DFT results

When interstitial gallium atom at a pure-edge Lomer dislocation in Si [Fd-3m] (Burgers vector 1/2⟨110⟩, line along ⟨110⟩, glide plane (001), core structure: 5/7 ring, one defect per 15.4 Å of line) is calculated with r²SCAN (remark: this method missed its lab check; the crystal between the cell's cores is strongly sheared), the E_b to the dislocation (E_b > 0 attractive), E_F − E_VBM = 0.21 eV is 1.37 eV and the E_b to the dislocation (E_b > 0 attractive), E_F − E_VBM = 0.54 eV is 1.55 eV.

We ran r²SCAN on sulfur replacing carbon at the silicon-core 90° Shockley partial basal dislocation in SiC [P63mc] (4H polytype, Burgers vector 1/3⟨1-100⟩, line along ⟨11-20⟩, glide plane (0001), core structure: glide set, with the single-period reconstruction, one defect per 12.3 Å of line) (remark: this method missed its lab check in Si) and found that its E_b to the dislocation (E_b > 0 attractive), E_F − E_VBM = 0.51 eV is 1.31 eV and its E_b to the dislocation (E_b > 0 attractive), E_F − E_VBM = 2.07 eV is 2.47 eV.

When the Ga vacancy at the As core of the perfect 60° dislocation in GaAs [F-43m] (Burgers vector 1/2⟨110⟩, line along ⟨110⟩, glide plane (111), core structure: glide set, with a 5/7 ring and a single period, one defect per 16.0 Å of line) is calculated with r²SCAN (remark: this method missed its lab check in Si), the binding energy to the dislocation in charge state 0 (positive = attractive) is 2.22 eV.

We ran r²SCAN on Zn_Al substitutional defect at a 30° Shockley partial with As core in AlAs [F-43m] (Burgers vector 1/6⟨112⟩, line along ⟨110⟩, glide plane (111), core structure: glide set, with its core atoms paired along the line, one defect per 16.1 Å of line) (remark: this method missed its lab check in Si; includes the potential of a charged line, which depends on the cell) and found that its binding energy to the dislocation in charge state -1 (positive = attractive) is 0.39 eV.

We ran dielectric-dependent r2SCAN hybrid on r2SCAN geometries on In on P's site at the In core of the 90° Shockley partial in InP [F-43m] (Burgers vector 1/6⟨112⟩, line along ⟨110⟩, glide plane (111), core structure: glide set, with the double-period reconstruction, one defect per 16.7 Å of line) (remark: the same calculation in r2SCAN missed its lab check in Si) and found that its binding energy to the dislocation in charge state 0 (positive = attractive) is 1.90 eV.

When Ga-site Na at an a-type TED in GaN [P63mc] (Burgers vector 1/3⟨11-20⟩, line along [0001], glide plane (1-100), core structure: 5/7 ring, one defect per 10.4 Å of line) is calculated with dielectric-dependent r2SCAN hybrid on r2SCAN geometries (remark: the same calculation in r2SCAN missed its lab check in Si), the dislocation binding energy (positive = attractive), E_F at 51% of the gap above the VBM, charge +1 at the core and -2 in the bulk is 2.43 eV.